DFT results

Q: What does r2SCAN meta-GGA give for NaCu2(SeO4)2(OH)2 [C2/m]?
A: The mean atomic volume is 11.4 Å³ per atom.

Task: estimate the r2SCAN meta-GGA result for Co2Mg2Si [P4/mbm, no. 127] (remark: The state that began with all its spins parallel has moments of quite other sizes, and lies 15 meV per spin above this order in r2SCAN, which is far more than in the model. So its spins don't follow the model, and none of these values can be relied on).
Answer: θ_CW 713 K